Ba2ZnF6 [I4/mmm], Ba vacancy / r2SCAN with HSE06 band edges (remark: further charges may be stable) / transition level above valence band (-1/-2) 1.93 eV / transition level below conduction band (-1/-2) 5.41 eV
Cu2MgTiS4 [I-42m, No. 121], Ti-on-Mg antisite defect / DFT-HSE06 (remark: further charges may be stable) / transition level above valence band (+2/+1) 0.14 eV / transition level below conduction band (+2/+1) 1.81 eV / transition level above valence band (+1/0) 1.44 eV / transition level below conduction band (+1/0) 0.50 eV / transition level above valence band (0/-1) 1.48 eV / transition level below conduction band (0/-1) 0.47 eV
alpha-Ga2O3, F-on-O substitution / DFT-HSE06 (remark: further charges may be stable) / transition level above valence band (+1/0) 4.60 eV / transition level below conduction band (+1/0) 0.02 eV
CuMgVO4 [Cmcm, No. 63], Mo-on-vanadium substitution / r2SCAN with HSE06 band edges (remark: further charges may be stable) / transition level above valence band (+1/0) 1.74 eV / transition level below conduction band (+1/0) 0.90 eV
ordered Sc0.25Al0.75N [Cm, No. 8], N-on-Al antisite defect, site at 0.49 0 0.49, multiplicity 2, Wyckoff letter a / r2SCAN with HSE06 band edges / transition level above valence band (+2/0) 1.63 eV / transition level below conduction band (+2/0) 3.39 eV / transition level above valence band (0/-1) 2.92 eV / transition level below conduction band (0/-1) 2.11 eV / transition level above valence band (-3/-4) 4.62 eV / transition level below conduction band (-3/-4) 0.41 eV
InS [R3m, No. 160], N-on-S substitution, site at 0 0 0.29, multiplicity 3, Wyckoff letter a / r2SCAN+rVV10 with HSE06 band edges / transition level above valence band (0/-1) 0.70 eV / transition level below conduction band (0/-1) 0.96 eV
wurtzite CdSe, Br-on-Se substitution / DFT-HSE06 / transition level above valence band (+1/0) 1.57 eV / transition level below conduction band (+1/0) 0.02 eV
Ba3Bi2Se6 [C2/m], Bi vacancy, site 4i at 0.37 0 0.45 / DFT-HSE06 / transition level above valence band (+1/-1) 0.75 eV / transition level below conduction band (+1/-1) 0.48 eV / transition level above valence band (-1/-3) 1.11 eV / transition level below conduction band (-1/-3) 0.12 eV
K2Mg2AsP [P4mm, No. 99], Mg vacancy / r2SCAN+rVV10 with HSE06 band edges / transition level above valence band (-1/-2) 0.98 eV / transition level below conduction band (-1/-2) 1.29 eV
Cd4ZnS5 [R3m], Cd vacancy, site 3a at 0 0 0.2 / r2SCAN with HSE06 band edges (remark: further charges may be stable) / transition level above valence band (+4/+2) 0.09 eV / transition level below conduction band (+4/+2) 2.11 eV / transition level above valence band (-1/-2) 1.21 eV / transition level below conduction band (-1/-2) 0.99 eV
Sr4BiI5 [C2/m, No. 12], Bi vacancy / DD-RSH-CAM (remark: further charges may be stable) / transition level above valence band (+3/+2) 0.33 eV / transition level below conduction band (+3/+2) 2.37 eV / transition level above valence band (+2/+1) 0.74 eV / transition level below conduction band (+2/+1) 1.96 eV / transition level above valence band (+1/0) 2.59 eV / transition level below conduction band (+1/0) 0.11 eV
Sr3As4 [Fdd2], Si on As's site, site 16b at 0.09 0.5 0.0 / DD-RSH-CAM / transition level above valence band (+1/0) 0.35 eV / transition level below conduction band (+1/0) 0.85 eV / transition level above valence band (0/-1) 0.72 eV / transition level below conduction band (0/-1) 0.48 eV